Simulation summary

1. AuPdSn2 in No. 164: vdW-DF-cx average volume per atom 21.6 A^3/atom
2. LuVN2F2 in No. 115: DFT (PBE) formation energy -1.94 eV/atom